DFT results

CeGaSn2Cl8 in No. 2
functional: r2SCAN+U
net moment: 0.08 μB/atom

CsHgInI4 in No. 11
functional: r2SCAN+rVV10
quadrupole coupling size (In): 68.8 MHz
highest NQR line (In): 11.0 MHz